Computed values

The band of the symmetric B-H stretch of BH2 bonded to two Ge (one mode per cell) at the reacting site after the step BH3(g) → BH2* + H* (at the two atoms of one dimer (bare Ge and bare Ge)) on clean Si(001)-2×1 (2.4 nm² cell) was studied in DFT-PBEsol (remark: the product may have lower forms), where its average interatomic distance in the bonds that stretch equals 1.210 Å.
The band of the Hf-N stretch of N bonded to two C and Hf (mixed with the rock of CH3 bonded to N; one mode per cell) at the reacting site before the step O-Hf(C5H5)(NMe2)2* → O-HfH(C5H5)(NMe2)* + MeN=CH2 (earlier: HfCp(NMe2)3 binds at O-H and loses NMe2 as HNMe2) on α-cristobalite SiO2(101) with a single-silanol density of 4.9 nm⁻² (1.6 nm² surface cell) was studied in rev-vdW-DF2, where its average interatomic distance in the bonds that stretch equals 2.021 Å.
Within DFT-PBEsol, the band of the O-H stretch of hydrogen-bonded OH bonded to two Hf (one mode per cell) at the reacting site after the step O-H* + SiMe3Cl → O-SiMe3* + HCl on hydroxylated monoclinic HfO2(-111), with 2.3 terminal OH and 2.3 bridging OH per nm² (1.3 nm² cell) (remark: the product may have lower forms) is found to have an average interatomic distance in the bonds that stretch of 1.001 Å.
The band of the symmetric Al-O stretch of O bonded to two Al and Hf (mixed with the Hf-O stretch of O bonded to two Al and Hf; skeletal bend at Al bonded to six O; one mode per cell) at the reacting site after the step O-H* + Hf(OMe)4 → O-Hf(OMe)3* + MeOH on (0001)-oriented α-Al2O3 with a hydroxylated surface (15.3 bridging OH sites/nm²) (1.4 nm² surface cell) was studied in r2SCAN+rVV10 (remark: the product may have lower forms), where its average interatomic distance in the bonds that stretch equals 1.798 Å and its longitudinal interatomic force constant (Cartesian IFC) of the bond equals 10.4 eV/Å².
The band of the antisymmetric N-H stretch of NH2 bonded to Hf (one mode per cell) at the reacting site after the step N-HfCl3* + NH3 → N-HfCl2(NH2)* + HCl (earlier: HfCl4 binds at N-H and loses Cl as HCl) on β-Si3N4(0001) with 6.0 NH2 and 6.0 NH per nm² (1.5 nm² cell) was studied in r2SCAN+rVV10 (remark: the product may have lower forms), where its average interatomic distance in the bonds that stretch equals 1.017 Å and its longitudinal interatomic force constant (Cartesian IFC) of the bond equals 40.2 eV/Å².
Within r2SCAN+rVV10, the band of the Ga-N stretch of NH2 bonded to Ga (mixed with the antisymmetric Ga-N stretch of NH bonded to three Ga; skeletal bend at NH bonded to three Ga; 6 modes per cell) on GaN(10-10) surface with each top-layer Ga capped by one NH2 and each top-layer N by one H (1.0 nm² surface cell) is found to have an average interatomic distance in the bonds that stretch of 1.891 Å, a longitudinal interatomic force constant (Cartesian IFC) of the bond of 13.5 eV/Å² and a fraction of the band's vibrational character from the assigned motion of 67 %.
The band of the antisymmetric Al-N stretch of N bonded to two Al and Mo (mixed with the skeletal bend at Mo bonded to Cl, N and two O; one mode per cell) at the reacting site after the step MoO2Cl2 → MoO2Cl* + Cl* on bare AlN(10-10) (0.9 nm² surface cell) was studied in r2SCAN+rVV10 (remark: the product may have lower forms), where its average interatomic distance in the bonds that stretch equals 1.891 Å, its longitudinal interatomic force constant (Cartesian IFC) of the bond equals 8.4 eV/Å² and its fraction of the band's vibrational character from the assigned motion equals 59 %.